DFT results

| formula | symmetry | case | functional | remark | result |
|---|---|---|---|---|---|
| Cu (111), bare | - | MoF6 adsorbed, 0.88 nm² supercell | transition-state theory on optB88-vdW//r2SCAN+rVV10 | not checked against measurements | Arrhenius activation energy for molecular desorption (250 °C) 0.95 eV; decadic logarithm of the molecular desorption rate constant in s⁻¹ at 150 °C 4.1; decadic logarithm of the molecular desorption rate constant in s⁻¹ at 250 °C 6.3; decadic logarithm of the molecular desorption rate constant in s⁻¹ at 350 °C 7.7; decadic logarithm of the molecular desorption rate constant in s⁻¹ at 450 °C 8.7 |
| oxygen interstitial close to the amorphous HfO₂/amorphous In₃GaZn₂O₈ interface | - | 1.8 Å into the amorphous In3GaZn2O8 from interface 1, bonded to 1 Hf + 1 O at charge +2, bonded to 1 Hf + 2 Zn at charge -2 | TASK | one site in one model; its depth differs with its charge; the same calculation in HSE06 missed its lab check | effective Hubbard correlation energy U of the defect at charge +1 -0.27 eV; effective Hubbard correlation energy U of the defect at charge 0 0.88 eV; effective Hubbard correlation energy U of the defect at charge -1 -0.24 eV |
| a-InGaZnO (In:Ga:Zn = 5:1:6) | - | Zn atom (neighbours O at 1.89, 1.95 and 2.05 Å; H at 1.67 Å; nearest metal In at 2.91 Å; 1.67 Å from the defect) at interstitial H (charge -1; as H on metal; nearest metals Zn at 1.7 Å, Zn at 1.8 Å, In at 2.6 Å, In at 2.9 Å and Ga at 3.0 Å) | HSE06 ΔSCF on r2SCAN geometries | not checked against measurements; a learned potential made the glass; usually not the lowest form at this charge; without the cell's charged background, about 0.2 eV higher per unit of positive charge | Zn 2p chemical shift in binding energy, referenced to the average of all Zn sites in the defect-free film 0.09 eV |
| monoclinic Hf₀.₅Zr₀.₅O₂, space group P21/c, with Al on 3.12% and Ta on 3.12% of cation sites | - | fully relaxed Hf₁₅Zr₁₅AlTaO₆₄ supercell, one special quasi-random structure | DFT-PBEsol | not checked against measurements | orientationally averaged ε∞ 5.12 |
| gas-phase ion-pair formation e⁻ + Nb(NtBu)H → NbH⁻ + NtBu⁺ (rearranged) + e⁻ | - | - | ωB97M-V//ωB97X-D3(BJ) | not checked against measurements; unsure, as CCSD(T) disagrees; a ground state's spin is unsure | minimum energy thermochemically required for the reaction at 0 K 10.56 eV |
| gas-phase dissociative ionization e⁻ + PO(OMe) → P(OMe)⁺ + O + 2 e⁻ | - | - | PBE0-D3(BJ)//ωB97X-D3(BJ) | not checked against measurements | minimum energy thermochemically required for the reaction at 0 K 14.90 eV |
| bare (0001)-oriented cobalt surface | - | ordered monolayer of the carboxylic acid C7H6O2 (R-COOH → RCOO* + ½ H2, R = phenyl), 3.81 × 10¹⁴ molecules/cm², 2 per cell | r2SCAN+rVV10 on rev-vdW-DF2 geometries | this kind of calculation missed its lab check; such changes were mostly too negative | Φ_coated − Φ_uncoated -1.66 eV |
| amorphous In₂O₃ (a-In₂O₃) | - | O atom (bonded to 4 In; 3.14 Å from the defect) at interstitial H (charge +1; as a hydroxyl; nearest metals In at 2.5 Å, In at 2.6 Å, In at 2.9 Å, In at 3.1 Å and In at 3.3 Å) | DFT-r2SCAN | such values missed their lab check; a learned potential made the glass; the structure isn't a minimum in HSE06; the sign means little, as η is near 1 | ¹⁷O NMR quadrupolar coupling parameter C_Q 1.71 MHz; ηQ 0.97 |
| gaseous BuPO3H2⁺ | - | doublet, rearranged, cation of: butylphosphonic acid | ωB97X-D3(BJ) | - | charge on the P atom from Hirshfeld population analysis (HPA) 0.61 e; Hirshfeld atomic spin population of phosphorus 0.01 |
| niobium arsenide | I4₁md, tetragonal | free-standing (001) slab, 1.77 nm thick,, 12-atomic-layer asymmetric slab, ordered F adsorption on the Nb-terminated top side at 8.3 × 10¹⁴ atoms/cm², 300 K, conduction along the high-conductance in-plane <100> axis | DFT-r2SCAN | not checked against measurements; for the clean film: magnetic here, unlike the bulk, perhaps spuriously | ballistic conductance ratio G/G_clean (same crystallographic direction) 1.50 |
| silicon | - | Au-F pair (Au_Si–Fᵢ), charge -1, spin 1/2, about Cs symmetry, nucleus: F with 1 Si at 1.63 Å, part of the defect, 2.67 Å from the atom with the most spin | DFT-HSE06 | sensitive to the k-mesh; rough, as it's sensitive to the k-mesh; in a test radical the isotropic part was over 25% off the all-electron value | ¹⁹F principal hyperfine coupling constant (smallest in magnitude) 55.4 MHz; ¹⁹F principal hyperfine coupling constant (intermediate in magnitude) 55.5 MHz; largest-magnitude ¹⁹F HFC tensor principal component 81.6 MHz; core-polarisation correction to a_iso(¹⁹F) -4.03 MHz |
| Cu in place of one Ru atom 3.0 Å below the Ru(10-10) surface | - | - | rev-vdW-DF2 | this method missed its lab check on pure metals | Cu-for-Ru substitution energy vs. solid copper and ruthenium 0.98 eV; segregation energy relative to the equivalent site 4.6 Å below the surface (negative if this site is favored) 0.13 eV |
| CF₄/α-cristobalite SiO₂(101), surface groups: 2.4 OSiMe3 nm⁻² + 2.4 OH nm⁻² | - | adsorbed as the whole molecule, 0.61 per square nanometre | r2SCAN+rVV10 | one of several forms of this termination | min. nonbonded d(F···H), F in adsorbate, H in surface 2.35 Å; maximum adsorption-induced C–F bond length change -0.006 Å |
| amorphous InGaZnO4 of low density (5.53 g/cm³) | - | Zn atom (bonded to 5 O; 2.70 Å from the defect) at interstitial H (charge +1; as a hydroxyl; nearest metals Ga at 2.3 Å, Zn at 2.6 Å, Zn at 2.7 Å, Ga at 2.9 Å and In at 3.1 Å) | DFT-r2SCAN | not checked against measurements; a learned potential made the glass; without the cell's charged background, about 0.2 eV higher per unit of positive charge; with the core hole its sign may differ | Zn 1s BE shift (initial state only) vs. mean Zn BE of the defect-free film 0.12 eV; Zn 1s binding energy shift in the initial-state approximation, relative to the same atom without the defect 0.67 eV |
| polar Pca2₁ orthorhombic Hf₀.₅Zr₀.₅O₂ | - | +2% biaxially strained (001) film, disorder represented by a single Hf₁₆Zr₁₆O₆₄ SQS, concerted polarization flip, polar and spacer layers exchanging roles | r2SCAN+rVV10 | - | volume per cation site at the transition state 34.68 Å3; calculated band gap Eg (at the transition state) 4.69 eV |
| HfO2 | Pca21 | vacancy of O, charge +1, spin 1/2, on the O site with 3 Hf at a mean 2.10 Å, about C1 symmetry, nucleus: O with 4 Hf at 2.09 to 2.34 Å, 4.49 Å from the atom with the most spin | PBEsol on HSE06 geometries | the electron may be partly the host's own; the sign means little, as η is near 1 | ¹⁷O quadrupole coupling constant 0.92 MHz |
| (Ca, Ti)-codoped w-AlN with Ca on 4.17% and Ti on 4.17% of cation sites | - | fully relaxed Al₄₄Ca₂Ti₂N₄₈ supercell, one special quasi-random structure | HSE06 on r2SCAN+rVV10 geometries | this method missed its lab check | calculated band gap Eg (counting any defect levels) 4.12 eV |
| Mo (110), bare | - | MoCl5 adsorbed on a full inhibitor layer of N,N-dimethylaniline (bound by PhNMe2 → C8H10N* + ½ H2; 2.0 per nm²), 1.54 nm² supercell | rev-vdW-DF2//r2SCAN+rVV10 | not checked against measurements | non-dissociative adsorption energy (negative if bound) -2.36 eV |
| BaIr₂Si₂ | P2₁/c, monoclinic | r2SCAN-optimized geometry with lattice parameters b < c < a | LAK + Boltzmann transport with a constant mean free path | the same calculation in r2SCAN missed its lab check; so anisotropic that a polycrystal's value can lie far from the mean | orientation-averaged normal Hall coefficient at 295 K (low field, negative for n-type conduction) 3.47 ×10⁻¹⁰ m³/C |
| aluminum arsenide | - | Li dopant on an Al site (LiAl), charge state -2, free-carrier scattering neglected, defect concentration 1 × 10²⁰ cm⁻³ | r2SCAN + T-matrix and Boltzmann transport | this method missed its lab check on dopants that give free carriers; the defect's scattering is probably a little low; the change in the bonds probably reaches beyond the atoms calculated | average phonon-defect relaxation rate 1/τ at 0.5 THz, force-constant change only 0.022 ns⁻¹; average phonon-defect relaxation rate 1/τ at 1 THz, force-constant change only 0.41 ns⁻¹; average phonon-defect relaxation rate 1/τ at 1.5 THz, force-constant change only 3.1 ns⁻¹; average phonon-defect relaxation rate 1/τ at 2 THz, force-constant change only 30 ns⁻¹; average phonon-defect relaxation rate 1/τ at 3 THz, force-constant change only 80 ns⁻¹; average phonon-defect relaxation rate 1/τ at 4 THz, force-constant change only 68 ns⁻¹ |
| amorphous Al2O3 with 7.2 OH per nm² | - | surface O atom (bonded to 3 Al, and to Ti of the adsorbate; 2.2 Å below the adsorbate-free surface's top heavy atom) beside intact adsorbed Ti(OMe)4, coverage 0.90 per nm² | PBEsol ΔSCF on r2SCAN+rVV10 geometries | its lab check passed, but had no case like this; one small patch, and a learned potential made the glass; the surface is metastable, as it has a lower form | O 1s binding energy (referenced to the vacuum level of the adsorbate-free surface, calibrated to one measured line) 536.75 eV; O 1s binding energy shift relative to the substrate peak 0.71 eV |
| SrRh₆As₄ | P6̄m2, hexagonal | structure optimized with r2SCAN | DFT-HSE06 | - | Sharvin conductance per unit area through the (0001) plane 0.414 ×10¹⁵ S/m²; Sharvin conductance per unit area through the (101̄0) plane 0.380 ×10¹⁵ S/m²; Sharvin conductance per unit area through the (112̄0) plane 0.389 ×10¹⁵ S/m²; Sharvin conductance per unit area through the (101̄1) plane 0.397 ×10¹⁵ S/m² |
| rhombohedral lanthanum aluminate | R3̄c, rhombohedral | N dopant on an O site (NO), most stable geometry for each charge state | DFT-HSE06 | not checked against measurements | (0/+3) thermodynamic transition level above the valence band edge 1.31 eV |
| wurtzite AlN | P63mc | Sb migration by the interstitial mechanism, path: the lowest for long-range travel within one plane, charge -1 | DFT-PBEsol | depends on the cell's size; a rival form or path lies close; not checked against measurements | lowest eigenvalue of the saddle-point elastic dipole tensor relative to the orientation-averaged ground state (positive for lattice expansion) -6.4 eV; intermediate principal value of the saddle-point elastic dipole tensor relative to the orientation-averaged ground state (positive = expansive) -6.3 eV; max. principal value of the migration dipole tensor, transition state minus orientational average of the ground state (> 0 for expansion) 19.4 eV |
| second transition state in the aqueous cleavage of the Sn-O bond of Sn(CH3)(OH)2-OSn(OH)2CH3 (a cluster model of a tin-oxo resist) by H2SO4 | - | 3 further explicit waters, etchant at 1 mol/L, its parts already together, a path on which the metal first binds the new group; at this point: Sn-O breaks | ωB97M-V/SMD//B3LYP-D4 | - | Sn–O(leaving group) Wiberg bond index 0.07; IAO atomic charge at the Sn centre 1.85 e; net atomic charge of the leaving O from IAO population analysis -0.89 e |
| NaCl-type GaN with Ge on 18.8% of cation sites, compensated by 6.25% cation-site vacancies | - | fully relaxed Ga₃₆Ge₉N₄₈ supercell, one special quasi-random structure | r2SCAN+rVV10 | not checked against measurements | a-axis lattice constant 4.201 Å |
| B2 YCu | - | structure optimized with r2SCAN | LAK + Boltzmann transport with a constant mean free path | the same calculation in r2SCAN missed its lab check | 295 K Hall concentration (unsigned, from the mean Hall coefficient) 5.88 ×10²² cm⁻³; μH(295 K) per nm of mean free path 0.949 cm2/V·s |
| β-gallium oxide | - | interstitial C (Cᵢ), total magnetic moment 0 μB for q = 0 and 1 μB for q = -1, metastable configuration at q = 0 | DFT-HSE06 | a lower electronic state was found; one vibration describes it poorly; from an extrapolated curve; such values missed their lab check | Huang–Rhys factor in charge state -1, starting from the geometry of charge state 0 90 |
| O₂Si≡Si• centre near the SiO₂/Si(110) interface | - | 1.4 Å into the amorphous SiO2 from interface 1, total charge 0, reaction: Si• + H2O → Si-OH + H | RPBE | one path at one site in one model; the released atom ends up bonded, not free; an end point may not be fully relaxed; not checked against measurements | ΔEFS vs. DB⁰ + H₂O(g) -0.12 eV |
| zinc-blende SiGe | F-43m | interstitial O, an ordered alloy, charge 0, Cs symmetry | RPBE at r2SCAN's lattice | - | O–Si bond length at the defect (64-site supercell, single k-point) 1.627 Å |
| CO₂* on Al/Rh-terminated RhAl(110) | - | - | rev-vdW-DF2 | this method missed its lab check on binding energies | ΔG of adsorption at 200 °C and a pressure of 10 Pa, harmonic adsorbate model 0.67 eV; ΔG of adsorption at 300 °C and a pressure of 10 Pa, harmonic adsorbate model 0.92 eV; ΔG of adsorption at 400 °C and a pressure of 10 Pa, harmonic adsorbate model 1.16 eV |
| (Zn, Ta) co-doped rutile TiO₂ with 1 Zn and 2 Ta on Ti sites in 8 formula units | - | lowest-energy configuration found, relaxed at zero stress, space group Imm2, ideal rutile axes a ≤ b, single domain, clamped, 0 K | DFT-PBEsol | the same calculation in r2SCAN+rVV10 missed its lab check; functionals disagree on whether it's polar; the cell is polar, so this may be a frozen ferroelectric's response; undoped rutile TiO2 comes out much too soft | large-signal εr (E ∥ c, ±1 MV/cm) 163; electric-field-induced polarisation in the c direction at 1 MV/cm 14.34 μC/cm²; stored energy density ∫E dP from 0 to 1 MV/cm along c 6.49 J/cm³ |